chalcopyrite copper gallium disulfide, face: (1 1 0), atoms: as cut by a search for surface states (r2SCAN) → calculated part of the gap that surface states fill 0.75 eV, calculated reach of filled surface states into the gap 0.17 eV, calculated reach of empty surface states into the gap 0.58 eV
sinoite (disilicon dinitride oxide), face: (1 0 0) by a search for surface states (r2SCAN) → calculated part of the gap that surface states fill 2.95 eV, calculated reach of filled surface states into the gap 1.89 eV, calculated reach of empty surface states into the gap 1.06 eV
stannite-type Cu2CdSnTe4, face: (1 0 2) by a search for surface states (r2SCAN) (remark: a narrow gap among heavy atoms, without spin-orbit coupling) → calculated part of the gap that surface states fill 0.00 eV, calculated reach of filled surface states into the gap 0.00 eV, calculated reach of empty surface states into the gap 0.00 eV
LiNbO3-type magnesium metastannate by a search for surface states (r2SCAN) → calculated part of the gap that surface states fill 1.45 eV, calculated reach of filled surface states into the gap 1.25 eV, calculated reach of empty surface states into the gap 0.20 eV
MgZrN2 (I41/amd, tetragonal), face: (1 0 0) by a search for surface states (r2SCAN) → calculated part of the gap that surface states fill 0.08 eV, calculated reach of filled surface states into the gap 0.08 eV, calculated reach of empty surface states into the gap 0.00 eV
Mg4Te3Se (P-43m), face: (1 1 0), atoms: as cut by a search for surface states (r2SCAN+rVV10) → calculated part of the gap that surface states fill 0.52 eV, calculated reach of filled surface states into the gap 0.21 eV, calculated reach of empty surface states into the gap 0.31 eV
ZnBeSi2N4 (Pc, monoclinic), face: (2 1 0) by a search for surface states (r2SCAN) → calculated part of the gap that surface states fill 2.76 eV, calculated reach of filled surface states into the gap 0.97 eV, calculated reach of empty surface states into the gap 1.79 eV
La2GaN3 (C2/c, monoclinic), face: (0 1 0), atoms: as cut by a search for surface states (r2SCAN) → calculated part of the gap that surface states fill 1.51 eV, calculated reach of filled surface states into the gap 0.34 eV, calculated reach of empty surface states into the gap 1.18 eV
Ba8Ti3Nb4O24 (P-3m1, trigonal) by a search for surface states (r2SCAN) (remark: the crystal distorts in a learned potential) → calculated part of the gap that surface states fill 0.02 eV, calculated reach of filled surface states into the gap 0.02 eV, calculated reach of empty surface states into the gap 0.00 eV
lanthanum copper oxytelluride (LaCuOTe) (P4/nmm, tetragonal), face: (0 0 1) by a search for surface states (r2SCAN+rVV10) → calculated part of the gap that surface states fill 0.50 eV, calculated reach of filled surface states into the gap 0.00 eV, calculated reach of empty surface states into the gap 0.50 eV
Cu2CdSnTe2S2 (C2, monoclinic) by a search for surface states (r2SCAN+rVV10) → calculated part of the gap that surface states fill 0.00 eV, calculated reach of filled surface states into the gap 0.00 eV, calculated reach of empty surface states into the gap 0.00 eV
Ag2HgSiTe3Se (P1, triclinic) by a search for surface states (r2SCAN+rVV10) (remark: a learned potential puts a cut that couldn't be used 0.07 J/m² lower) → calculated part of the gap that surface states fill 0.08 eV, calculated reach of filled surface states into the gap 0.08 eV, calculated reach of empty surface states into the gap 0.00 eV
MnV2O5 (Cmcm, orthorhombic) by a search for surface states (r2SCAN+rVV10) (remark: may differ on a face or cut of like energy) → calculated part of the gap that surface states fill 0.00 eV, calculated reach of filled surface states into the gap 0.00 eV, calculated reach of empty surface states into the gap 0.00 eV
ThRu2P2 (Pnma, orthorhombic) by a search for surface states (r2SCAN) (remark: may differ on a face or cut of like energy) → calculated part of the gap that surface states fill 0.28 eV
Ag2Al2Te3Se (C2), face: (1 1 -1) by a search for surface states (r2SCAN+rVV10) (remark: may differ on a face or cut of like energy) → calculated part of the gap that surface states fill 0.00 eV, calculated reach of filled surface states into the gap 0.00 eV, calculated reach of empty surface states into the gap 0.00 eV
orthorhombic perovskite NdLuO3, face: (1 2 1) by a search for surface states (r2SCAN) (remark: 4f levels left out) → calculated part of the gap that surface states fill 1.02 eV, calculated reach of filled surface states into the gap 0.18 eV, calculated reach of empty surface states into the gap 0.84 eV